Simulation summary

## O5V2 (space group No. 139)
LDA results
calculated density: 2.904 g/cm3
average nearest-neighbor distance: 1.762 Å
lattice parameter a: 4.894 Å
unit-cell edge length c: 8.685 Å
⟨d⟩ from the V site to its 5 NNs: 1.775 Å
observed: O5V2 (Pmmn): density = 3.36 g/cm³ (293 K)